Computed values

Q: What does PET-MAD-S 1.6 (machine-learned potential) give for SnIn in Cmme (biaxial ε∥ = -3%, (100) plane)?
A: The mean atomic volume is 26.6 Å³ per atom.